Crystal  Space group  System  Theory  Remark  Work function φ [eV]
(010)-oriented Mo2NiW3 surface  Amm2, No. 38  4.8 Å film  HISS  -  4.17
(110)-oriented Ni5Sc4Zr surface  P4/mmm, No. 123  4.4 Å film  HSE06  -  3.23
(11-20)-oriented As3Cd4Na surface  R-3m, No. 166  11.1 Å film  LDA  -  4.59
(11-20)-oriented GeNi3Si surface  P-6m2, No. 187  7.6 Å film  PBEsol  -  4.96
(100)-oriented orthorhombic LaO3Ti surface  -  11.2 Å film  HSE06  -  2.87
AlGa2Mg3  -  film with its surfaces parallel to the (010) planes, about 7 Å thick ({001} on the underlying tetragonal axes), with Ag for the outermost Mg  HSE06  doubtful  4.30
(001)-oriented Co5NiPt6 surface  Immm, No. 71  16.9 Å film  PBEsol  -  5.30
(001)-oriented MnPt2Zn8 surface  Immm, No. 71  10.5 Å film  HISS  not the ground state  4.37
Y2InP  R-3m  (11-20) surface, 7.7 Å film  PBEsol  -  3.09
(100)-oriented EuLiO2 surface  Pnma, No. 62  5.6 Å film  PBEsol  -  3.85
TiNbMo2  Fm-3m  (110) surface, 6.7 Å film  PBEsol  -  4.71
(001)-oriented Ca2Sr5 surface  C2/c, No. 15  10.6 Å film  PBEsol  -  2.58